Simulation summary

Crystal; Symmetry; Case; Method; Remark; Result
Cd3SeTe2; C2/m, No. 12; -; PET-MAD-S 1.6 (machine-learned potential); -; V/N 26.4 Å³/atom
Pt2P; Fm-3m, No. 225; -; PBEsol; -; V/N 15.4 Å³/atom
CdHgZn2S4; P3m1; -; PBEsol; -; formation energy -0.59 eV atom⁻¹
CaB2PtO6; R-3, No. 148; biaxially strained by +1.5% in the (10-10) plane; PW91; doubtful; effective mass of electrons 2.78 mₑ